Simulation summary

With DFT (LDA), we obtain for a (111)-oriented SrTiO3/SrZrO3 perovskite superlattice (2 and 2 cation planes in turn, stress-free, space group Pc, pseudocubic axes a ≤ b ≤ c) (remark: not checked against measurements) a lattice constant a of 3.950 Å, a lattice constant b of 3.963 Å, a lattice constant c of 3.963 Å, a volume per formula unit of 62.02 Å³, a mean bond angle at the anions that join octahedra of 160.7 degrees and a largest deviation of a cell angle from 90° of 0.2 degrees.
With r2SCAN+rVV10, we obtain for the reaction As-Se + H2O → As-OH + H-Se of one molecule with one As-Se bond in amorphous As2Se3 network (breaking one 2.4 Å bond picked so that both TS and product lie low in energy, where the target As has 3 bonds to Se and the outgoing Se has 2 to As meeting at 86°) (remark: a learned potential made the glass; the molecule falls apart with next to no barrier) a zero-point correction to the reaction energy (from the free gas and the empty glass) of -0.01 eV.
Calculations on InBi (P4/nmm) (r2SCAN structure) with LAK + Boltzmann transport with a constant relaxation time (remark: the same calculation in r2SCAN missed its lab check on Hall coefficients for a constant mean free path; without dispersion, so weakly bound layers or chains may lie too far apart; the mean Hall coefficient's sign depends on the scattering that is assumed) yield an ordinary weak-field Hall coefficient at 295 K (negative if electron-like) (field along a) of -7.50 ×10⁻¹⁰ m³/C, an ordinary weak-field Hall coefficient at 295 K (negative if electron-like) (field along c) of -5.74 ×10⁻¹⁰ m³/C and an ordinary weak-field Hall coefficient at 295 K (negative if electron-like) (averaged over directions) of -6.91 ×10⁻¹⁰ m³/C.
With optB88-vdW//rev-vdW-DF2, we obtain for the reaction cyclo[C(C(C)(CH2))CHCHC(CO)CHCH]* → cyclo[C(CC)CHCHC(CO)CHCH]* + CH2* on Ru(10-11) (remark: the same calculation in rev-vdW-DF2 missed its lab check) an activation barrier from the adsorbed reactant of 1.06 eV.
With DFT-HSE06, we obtain for an In dangling bond (backed by two As and one O) with Si in place of the In near the interface of HfO2 on In-terminated InAs(001) (0.2 Å below interface 1 on the InAs side, top HfO2/cation-terminated InAs(001) interface) (remark: one site in one model; this method missed its lab check) an isotropic Si-29 hyperfine coupling of the atom with the most spin (charge state +1) of -921.9 MHz.
With HISS, we obtain for one added water molecule (whole or as two hydroxyls) in amorphous Ga-Zn oxide (Ga:Zn = 2:1) (at a site beside a void where it rests at charge 0 as two hydroxyls, with O bonded to Zn at 1.99 Å, Zn at 2.00 Å, Zn at 2.18 Å, and O bonded to Zn at 2.01 Å, Zn at 2.04 Å, Ga at 2.12 Å, Fermi level at the conduction band minimum, against water vapour) (remark: a learned potential made the glass; not checked against measurements, and a related check on crystals missed; without dispersion; one site in one model) a formation energy (charge 0) of -1.53 eV.
With DFT-r2SCAN, we obtain for a Zn atom (bonded to 4 O at 1.91 to 2.08 Å) in amorphous In-Ga-Zn-O (In:Ga:Zn = 4:2:3) (defect-free quenched configuration #5) (remark: such values missed their lab check; a learned potential made the glass) a quadrupole coupling C_Q of ⁶⁷Zn of -19.2 MHz and a field-gradient asymmetry η of 0.42.
Calculations on the O_C–B_C pair in 4H-silicon carbide (4H polytype, charge 0, spin 1/2, on the hexagonal site of C and the quasi-cubic site of C, about Cs symmetry, nucleus: C with 4 Si at 1.87 to 1.88 Å, 1.87 Å from the atom with the most spin) with DFT-HSE06 yield an isotropic ¹³C hyperfine coupling a of 7.14 MHz, an axial ¹³C hyperfine coupling b (A∥ = a + 2b) of 3.48 MHz, a net spin on the atom (in its Voronoi cell) of 0.041 electrons, a net s spin on the atom (in its PAW sphere) of 0.001 electrons and a net p spin on the atom (in its PAW sphere) of 0.009 electrons.
With B2GP-PLYP-D3(BJ)//ωB97X-D3(BJ), we obtain for gaseous OsH4 (name: osmium tetrahydride) (remark: not checked against measurements) a vertical ionization energy of 9.19 eV, an adiabatic ionization energy of 8.43 eV, a vertical electron affinity of 0.57 eV, an adiabatic electron affinity of 1.09 eV and an anion vertical detachment energy of 1.60 eV.
With DFT-r2SCAN, we obtain for an O atom (bonded to 3 In and 1 Ga; 3.43 Å from the defect) at interstitial H (charge +1; as a hydroxyl; nearest metals Zn at 2.4 Å, Zn at 2.5 Å, Zn at 2.6 Å, Ga at 2.6 Å and In at 2.6 Å) in a-InGaZnO4 (cooling rate 270 K/ps) (remark: not checked against measurements; a learned potential made the glass; without the cell's charged background, about 0.2 eV higher per unit of positive charge; with the core hole its sign may differ) an initial-state O 1s binding-energy shift (relative to its element's mean in the defect-free film) of -0.31 eV and an initial-state O 1s binding-energy shift (relative to the same atom without the defect) of -0.01 eV.
With transition-state theory on ωB97M-V//r2SCAN+rVV10, we obtain for the etch step (*Si)SiH3 + HCl(g) → *SiH + SiH3Cl(g) (HCl breaking the last Si-Si back bond) on Si(111), with one H on each top Si atom (1.15 nm² cell) (remark: r2SCAN+rVV10 missed its lab check on barriers) a log10 of the rate of crossing the barrier in s⁻¹ (from the gas at 1 Torr, per free site, 25 °C) of -21.4, a log10 of the rate of crossing the barrier in s⁻¹ (from the gas at 1 Torr, per free site, 250 °C) of -11.2, a log10 of the rate of crossing the barrier in s⁻¹ (from the gas at 1 Torr, per free site, 600 °C) of -5.7 and a log10 of the rate constant of crossing the barrier in s⁻¹ (from the adsorbed state, 25 °C) of -14.4.
Calculations on an In atom (bonded to 5 O and 1 H; to 6 O without the defect; 1.95 Å from the defect) at interstitial H (charge -1; as H on metal; nearest metals Zn at 1.9 Å, In at 1.9 Å, Ga at 2.6 Å, In at 2.8 Å and Zn at 2.8 Å) in amorphous In-Ga-Zn oxide (In:Ga:Zn = 1:3:2) with HSE06 on r2SCAN geometries (remark: such values missed their lab check, which had only other elements; a learned potential made the glass; usually not the lowest form at this charge; includes a lasting rearrangement of the glass) yield a quadrupole coupling C_Q of ¹¹⁵In of 171 MHz.
Calculations on gaseous AsH2(iPr) (name: isopropylarsine) with ωB97X-D3(BJ) yield a Hirshfeld charge on the As atom of 0.08 e, a Hirshfeld charge on each lone H on the central As of -0.03 e and a Hirshfeld charge on the isopropyl ligand of -0.03 e.
Calculations on the gas-phase reaction Co(iPr-amd)2 → CoH(iPr-amd) + CH3CH(CH3)NC(CH3)NC(CH3)CH3 (iPr-amd: N,N'-diisopropylacetamidinate) with optB88-vdW//PBE0-D3(BJ) (remark: not checked against measurements) yield a reaction enthalpy at 298 K of 229.6 kJ/mol.
With PBEsol on r2SCAN+rVV10 geometries, we obtain for the anatase polymorph of TiO2 with 2 O-site vacancies and substitution of 4 Ti by Al per 16 formula units (lowest-energy configuration found, relaxed to zero stress, space group P-1, parent anatase axes with a ≤ b) (remark: this method missed its lab check; a lower form of the anatase cell exists) an optical permittivity along a of 5.27, an optical permittivity along b of 5.16 and an optical permittivity along c of 5.22.
With PBE0-D3(BJ)//ωB97X-D3(BJ), we obtain for the gas-phase dissociative ionization e⁻ + ScBr3 → ScBr2 + Br⁺ + 2 e⁻ (remark: not checked against measurements) a thermochemical threshold energy at 0 K of 16.22 eV.
Calculations on Ge-H oxidation in Ge(SiH3)2F-H (SiGe model cluster) by CH3COOOH(aq) (1 M etchant, +3 explicit H2O, multi-step oxidation) with ωB97M-V/C-PCM//B3LYP-D4 (remark: this method missed its lab check; the change with temperature is unreliable; B3LYP-D4 and ωB97M-V disagree, so the saddle may be misplaced; probably too high, as this functional overestimates saddles with a long O-O bond; ωB97M-V's barriers for Ge and SiGe are far above those from measured etch rates) yield a log10 of the Eyring rate per bond in s⁻¹ (80 °C, 1 mol/L of etchant) of -7.9.
Calculations on the reaction GaCl(g) → GaCl* (adsorption of a growth species) on clean GaAs (111)B substrate with the (2×2) surface structure (in-plane supercell area 1.66 nm²) with rev-vdW-DF2//r2SCAN+rVV10 (remark: not checked against measurements; a bond of the slab itself opens) yield an adsorption energy (negative if bound) of -0.76 eV.
With ωB97M-V/SMD//B3LYP-D4, we obtain for the breaking of the Si-O bond in a cluster model of SiO2, Si(OSiH3)F2-OSiH3, on reaction with HF2⁻ in the aqueous phase (3 added explicit waters, c(etchant) = 1 mol/L, along the associative path) (remark: this method missed its lab check) an electronic energy of the third transition state relative to the separated reactants (Si-O breaks) of -77.3 kJ/mol and an electronic energy of the product complex relative to the separated reactants of -98.6 kJ/mol.
Calculations on an O atom (in CHO2; bonded to C, and to Al of the surface) of reacted HCOOH (split into CHO2 (on Al) and H (on O)) on Al2O3(0001) (α phase, clean surface) (0.73 nm⁻² coverage) with PBEsol ΔSCF on r2SCAN+rVV10 geometries (remark: not checked against measurements; other products may be lower) yield a core-level O 1s binding-energy shift (relative to O bonded to C in gaseous HCOOH) of -1.60 eV.
Calculations on gaseous GeMe2⁻ (doublet, anion of: dimethylgermanium) with ωB97X-D3(BJ) yield a Ge-C distance (center to ligand) of 2.053 Å and a C-Ge-C angle of 93 degrees.
Calculations on the gas-phase dissociative ionization e⁻ + CrCl3 → CrCl2⁺ + Cl + 2 e⁻ with ωB97M-V//ωB97X-D3(BJ) (remark: not checked against measurements) yield a thermochemical threshold energy at 0 K of 12.64 eV.
Calculations on the reaction N-H* + MoO2Cl2 → N-MoO2Cl* + HCl at a full inhibitor layer of butyltrihydroxysilane (bound by Si(nBu)(OH)3 + NH2* → SiC4H11O3* + NH3; 3.4 per nm²) on a-Si3N4 surface bearing 4.3 NH2 groups and 4.3 NH groups per nm² (in-plane cell area 1.16 nm², pressure of the gas 10 Pa) with transition-state theory on ωB97M-V//r2SCAN+rVV10 (remark: not checked against measurements; an unconfirmed saddle; its edge-sharing tetrahedra may be unusually reactive; one patch of a glass that a learned potential made; other bonds change too; the separated products may be too high; the slab has a lower form; with estimated vibrations) yield a log10 of the net rate per site in s⁻¹, ignoring competing reactions (250 °C) of -16.1, a log10 of the net rate per site in s⁻¹, ignoring competing reactions (400 °C) of -12.7 and a log10 of the net rate per site in s⁻¹, ignoring competing reactions (550 °C) of -10.5.
Calculations on the band of the rock of CH3 bonded to Si (mixed with the motion of the slab's own bonds; the higher in wavenumber of 2 such; 3 modes per cell) at the reacting site after the step C-H* + SiMe3(NMe2) → C-SiMe3* + HNMe2 on diamond(111), with one H on each top C atom (0.9 nm² cell) with DFT-PBEsol (remark: the product may have lower forms; less sure, as it couples to atoms that were held) yield a harmonic wavenumber (intensity-weighted mean) of 820 cm-1.